First-principles data

Crystal & Symmetry & Case & Functional & Remark & Result \\
\hline
Rh3CuZn4 & #139 & - & r2SCAN & - & permittivity at 633 nm (ε1) -4.9; permittivity at 633 nm (ε2) 19 \\
Ba12Pd6Bi & #204 & - & r2SCAN & - & states at Fermi level with spin-orbit coupling 0.64 per eV per atom \\
K2CaCuCl5 & #36 & - & r2SCAN + SOC & - & valence spin splitting 24 meV; valence spin splitting coefficient α 0.28 eV Å; conduction spin splitting 0.00 meV \\
Au3ZrTe4 & P-43m & - & r2SCAN+rVV10 & - & energy of formation -0.39 eV/atom \\
Mg2Ir3Ge & #166 & - & r2SCAN & - & electrons per atom (filled shells, Ir 5d) 8.3; band centre from the Fermi level (filled shells, Ir 5d) -2.77 eV; electrons per atom (filled shells, Ge 4s) 1.4; band centre from the Fermi level (filled shells, Ge 4s) -9.90 eV; electrons per atom (filled shells, Ge 4p) 3.0; band centre from the Fermi level (filled shells, Ge 4p) -4.79 eV \\
CrSbO4 & Cmmm & - & r2SCAN+U shifted to the HSE06 gap & - & refractive index at long wavelengths 2.04; electronic permittivity 4.17; refractive index at 589 nm 2.09; birefringence at long wavelengths 0.136; birefringence at 589 nm 0.141; Abbe number 33 \\
Pd6GaSn & #123 & - & r2SCAN & - & bulk modulus 171 GPa \\
Ag2ReCl6 & #148 & - & r2SCAN+rVV10 & - & hole mass (in the ab plane) 2.3 m_e; hole mass (along c) 2.3 m_e \\
EuAcPd4 & #216 & - & r2SCAN & - & volume 20.4 Å³/atom \\
MnFe4Ga & #2 & - & r2SCAN & metallic, and in good metals electrons carry most of the heat & bulk over shear modulus 2.02; longitudinal sound speed 5.39 km/s; transverse sound speed 2.94 km/s; mean sound speed 3.28 km/s; Debye temperature 421 K; minimum lattice thermal conductivity 1.2 W/(m K) \\
Ti5Ta5Mo2 & #12 & - & r2SCAN & - & interband ε2 (3 eV) 18; interband ε2 (5 eV) 14 \\
La2PdAu & #38 & - & r2SCAN & - & interband ε2 (3 eV) 9.8; interband ε2 (5 eV) 5.5 \\
NbCrNi6 & Pmm2 & - & r2SCAN & - & nearest neighbours (Ni–Ni) 2.43 Å; nearest neighbours (Cr–Ni) 2.50 Å; nearest neighbours (Nb–Ni) 2.52 Å \\
LaFe5Al7 & #44 & - & r2SCAN & - & states at the Fermi level per eV per atom of its element (La 5d) 0.54; states at the Fermi level per eV per atom of its element (La 4f) 0.067; states at the Fermi level per eV per atom of its element (Fe 3d) 0.78; states at the Fermi level per eV per atom of its element (Al 3p) 0.21 \\
Ti6CrGa2 & P-62m & - & r2SCAN & - & electrons per atom (filled shells, Ga 4p) 2.7; band centre from the Fermi level (filled shells, Ga 4p) -2.29 eV \\
Mn3Rh4Sn & #139 & - & r2SCAN & - & shear modulus 90.2 GPa; Young's modulus 231 GPa; Poisson ratio 0.28; density 9.85 g/cm³; hydrostatic bulk modulus 176 GPa; universal anisotropy index 0.25 \\
RbTl2InCl4 & #10 & - & HSE06 & - & calculated band gap 2.78 eV \\
Ca3Pd8Ga & #160 & - & r2SCAN & - & reflectance (450 nm) 54 %; reflectance (550 nm) 56 %; reflectance (633 nm) 59 %; reflectance (650 nm) 60 % \\
UWB4 & #55 & - & r2SCAN & - & states at the Fermi level 0.38 per eV per atom \\
Tm4B3C4 & P-1 & - & r2SCAN & - & plasma frequency 3.36 eV; rms Fermi velocity 5.99 ×10⁵ m/s; resistivity times mean free path 27.5 ×10⁻¹⁶ Ω m²; lowest plasma frequency 1.91 eV; highest plasma frequency 4.07 eV; resistivity times mean free path along best axis 19.8 ×10⁻¹⁶ Ω m² \\
CoIrSi & #62 & Ir-193 Moessbauer spectrometry & r2SCAN & - & isomer shift against Ir metal (Ir) 0.07 mm/s \\
Sr4LaMn5O15 & #2 & - & r2SCAN+U & - & nearest neighbours (Mn–O) 1.88 Å; nearest neighbours (La–O) 2.64 Å; nearest neighbours (Sr–O) 2.67 Å \\
PaI4 & #15 & - & r2SCAN+rVV10 & - & mean Bader charge (Pa) 2.08 e; mean Bader charge (I) -0.52 e \\
BaPt2Sn & Pmmn & - & r2SCAN & - & unscreened plasma energy of free electrons 3.60 eV; least unscreened plasma energy over polarisations 1.25 eV; lowest plasmon 10.95 eV; plasmonic quality −ε1/ε2 at 633 nm 0.17; sunlight absorbed by an opaque piece 45 %; daylight through a 10 nm film 38 % \\